Q: What does HSE06 give for monoclinic Cs₂CdGeS₂O₂ (C2)?
A: The average volume per atom is 26.2 Å³/atom.

Task: estimate the PBEsol result for a neutral cobalt vacancy (V_Co) in rhombohedral RhCo₂Al₄ (R3̄m) (28 atoms per supercell).
Answer: density of states within about 0.4 eV of the Fermi energy 0.501 states/eV per atom

Q: What does MS-B86bl give for a neutral molybdenum-on-niobium antisite defect (Mo_Nb) (next to 6 Nb and 2 W) in rhombohedral TaNb₃W₃Mo (R3m) (32 atoms per supercell)?
A: The density of states within about 0.4 eV of the Fermi energy is 0.669 states/eV per atom.

Q: What does LDA (VWN) give for the (100) surface of monoclinic Co₃Ni₈ (C2/m) (slab thickness = 7.5 Å) (remark: doubtful: it includes the strain energy of another functional's geometry)?
A: The surface energy per unit area is 3.06 J m⁻².

Task: estimate the BEEF-vdW result for BaRh3Zn2 (P6/mmm).
Answer: average volume per atom 19.0 Å³/atom

Task: estimate the PBEsol result for neutral interstitial copper (Cuᵢ) in tetragonal Y₂Cu₃InGa₄ (P4̄m2) (30-atom supercell, referenced to the pure elements).
Answer: E_form 1.31 eV

Q: What does r2SCAN give for Be2ZnTe3 (Cc)?
A: The ΔHf is -0.49 eV atom⁻¹.

Q: What does PBEsol give for a neutral lutetium vacancy (V_Lu) in a sheet of LuScS₂Br₂ (36 atoms per supercell) (remark: doubtful: the moment doesn't fit the electron count, so bands are partly filled on this k-mesh)?
A: The total spin magnetic moment of the cell is 2 Bohr magnetons and the max. atomic spin moment ms is 0.468 Bohr magnetons.

Task: estimate the r2SCAN result for the (001) surface of tetragonal HfTaAg (P4/nmm) (slab thickness = 9.6 Å).
Answer: density of states within about 0.2 eV of the Fermi energy 1.246 states/eV per atom

Task: estimate the PBEsol result for a neutral magnesium vacancy (V_Mg) (next to 12 Mg) in hexagonal Mg₁₄ZnGa (P6̄m2) (48-atom supercell, referenced to the pure elements) (remark: doubtful).
Answer: E_form 0.67 eV

Q: What does PBEsol give for neutral boron in an interstitial position (Bᵢ) in tetragonal MgPd₁₄In (P4/mmm) (32-atom supercell, referenced to the pure elements)?
A: The E_form is -0.59 eV.

Q: What does PET-OMAD-S (machine-learned potential) give for hafnium-site scandium (Sc_Hf) in trigonal HfMoGe (P31m) (1 out of 9)?
A: The ΔE_sub is 0.36 eV.

Q: What does HSEsol give for PtGeS (Pca21)?
A: The computed direct band gap is 1.938 eV.

Q: What does MACE-MPA-0 (machine-learned potential) give for the (010) surface of AgCu3Au4Sn4 (C2/m) (19.6 Å film)?
A: The surface energy per unit area is 0.49 J m⁻².

Task: estimate the r2SCAN result for the (001) surface of GdS2 (P21/c) (3.9 Å film).
Answer: ionization potential 6.35 eV

Q: What does HSE06 give for the (100) surface of GaAl4As2Sb3 (I-4m2) (4.2 Å film)?
A: The computed VBM–CBM gap is 1.74 eV.

Task: estimate the DD-r²SCANH result for titanium-site lanthanum (La_Ti) in ramsdellite TiO₂ (1 out of 8).
Answer: computed largest Eg near the Fermi energy 3.034 eV, computed occupied-unoccupied gap 3.034 eV, total spin magnetic moment of the cell 1 Bohr magnetons and max. atomic spin moment ms 0.586 Bohr magnetons
Measurements on undoped TiO2 (tetragonal) find a band gap of 3.1 eV.

Q: What does DD-PBE0 give for yttrium-site strontium (Sr_Y) in perovskite LaYO₃ (1 out of 8) (remark: doubtful: the k-mesh, or the interpolation on it, may be too coarse)?
A: The computed largest Eg near the Fermi energy is 6.032 eV and the computed occupied-unoccupied gap is 0.000 eV.

Q: What does HSE06 give for Pt substituting for V in A15 V3Pd (Pm-3n) (1 in 24)?
A: The density of states within about 0.4 eV of the Fermi energy is 0.791 states/eV per atom.

Q: What does HSE06 give for mercury-site cadmium (Cd_Hg) (site 2 of 2) in triclinic Hg₂Mo₂O₇ (P1̄) (1 out of 8)?
A: The lattice constant a is 7.057 Å, the b-axis length is 7.288 Å, the unit cell dimension c is 8.337 Å, the mean shortest interatomic distance from the doping site is 2.119 Å and the ΔV_atom/V_atom is -0.941 %.

Task: estimate the r²SCAN+rVV10 result for a neutral nitrogen vacancy (V_N) (2-fold site) in monoclinic BaN₃Cl (P2₁/m) (30 atoms per supercell).
Answer: computed largest Eg near the Fermi energy 3.619 eV and computed occupied-unoccupied gap 0.588 eV

Task: estimate the r2SCAN result for a neutral gold-on-nickel antisite defect (Au_Ni) in cubic RhNiAuIn (F4̄3m) (32 atoms per supercell).
Answer: density of states within about 0.4 eV of the Fermi energy 0.510 states/eV per atom

Task: estimate the PBEsol result for a neutral Pt interstitial in Sr2Pt4Ga3As (C222) (30-atom cell, from the pure elements).
Answer: E_form 1.16 eV

Q: What does HSE03 give for Ca2IrO4 (Cmmm)?
A: The density of states within about 0.4 eV of the Fermi energy is 0.333 states/eV per atom.